Computed values

Formula; Space group; System; Method; Remark; Result
Mg2Si3O8; C2/m; -; optB88-vdW; -; mean electron effective mass 0.41 m_e
CaMg6Cu6; C2/m; neutral copper monovacancy (V(Cu)) (site 2 of 2), relative to the pure elements, supercell of 26 atoms; SG4; doubtful: it includes the strain energy of another functional's geometry; formation energy 1.20 eV
GaAl3N4; I-42m; neutral aluminum on the gallium site (Al(Ga)), relative to the pure elements, supercell of 40 atoms; MACE-MPA-0+D3(BJ) (machine-learned potential); -; formation energy -1.82 eV
monoclinic V6C5(110) surface; C2/m; 4.2-Å-thick slab; vdW-DF2; -; density of states within about 0.2 eV of the Fermi level 0.876 states/eV per atom
Ba8Pt2Pd3; C2/m; -; HSE06; -; density of states within about 0.4 eV of the Fermi level 0.449 states/eV per atom
SrAg4; I4/mmm; neutral Ag vacancy (5-fold site), 25-atom cell, Ag-rich; r²SCAN; -; formation energy 0.57 eV
NiCo2Se4; C2/m; (010) surface, 8.9 Å film; GGA-PBEsol; -; surface energy 0.74 J/m2
TaVB4(11-20) surface; P6/mmm; 7.6-Å-thick slab; HSE06; -; density of states within about 0.2 eV of the Fermi level 0.203 states/eV per atom